{"compound": "(111)-oriented silicon in which every top surface atom carries one H atom", "system": "etch step (*Si)3Si• + CF4(g) → (*Si)3SiF + CF3(g) (the dangling bond taking F from CF4), 1.15 nm² supercell", "method": "transition-state theory on HSE06-D3(BJ)//r²SCAN+rVV10 with a ωB97M-V cluster correction", "remark": "r2SCAN+rVV10 missed its lab check on barriers; semilocal DFT tends to lower or remove radicals' barriers", "base-10 logarithm of the reaction rate in s⁻¹ per unoccupied site, starting from the gaseous reactant at 1 Torr and 25 °C": -22.6, "base-10 logarithm of the reaction rate in s⁻¹ per unoccupied site, starting from the gaseous reactant at 1 Torr and 250 °C": -11.4, "base-10 logarithm of the reaction rate in s⁻¹ per unoccupied site, starting from the gaseous reactant at 1 Torr and 600 °C": -5.2, "log10(k/s⁻¹) for barrier crossing from the adsorbed state at 25 °C": -14.0}
{"compound": "alpha-cristobalite SiO2 (101) surface, single silanol coverage 4.9 /nm²", "system": "reaction O-TaCl4* + H2O → O-TaCl3(OH)* + HCl (co-reactant's ligand exchange; following O-H* + TaCl5 → O-TaCl4* + HCl; the grafted Ta is bonded to one O and one OH of the surface), surface cell area 1.63 nm²", "method": "transition-state theory on RPBE//r²SCAN+rVV10", "remark": "r2SCAN+rVV10 missed its lab check on barriers; a lower path may exist; the products lie above the transition state", "log₁₀ of the rate of crossing the barrier from the gas, per free site, in s⁻¹, at p = 1 Torr and T = 300 °C": 4.4, "log₁₀ of the rate of crossing the barrier from the gas, per free site, in s⁻¹, at p = 1 Torr and T = 400 °C": 4.1, "log10(k/s⁻¹) from the adsorbed state at 100 °C": 4.6, "log10(k/s⁻¹) from the adsorbed state at 200 °C": 6.4, "log10(k/s⁻¹) from the adsorbed state at 300 °C": 7.6, "log10(k/s⁻¹) from the adsorbed state at 400 °C": 8.4}